Simulation summary

Calculations on Lu<sub>3</sub>InB (Pm-3m, no. 221) with r2SCAN yield a K<sub>0</sub> of 70 GPa.